{"formula": "TiWN2", "sg": "P4/mmm", "xc": "r²SCAN, from the Fermi surface", "mean plasma frequency [eV]": 8.63}
{"formula": "Ga3Lu", "sg": "Pm-3m", "xc": "phonons alone in r²SCAN, at 300 K", "mean free path of electrons at 300 K in r2SCAN [nm]": 8.2}
{"formula": "InK5Se4", "sg": "Pmn2_1", "xc": "r²SCAN+rVV10", "density [g/cm³]": 2.86, "energy above competing phases [meV/atom]": 18, "cohesive energy [eV/atom]": 3.07}
{"formula": "Ni13O14", "sg": "R-3", "xc": "r2SCAN", "volume [Å³ per atom]": 9.2}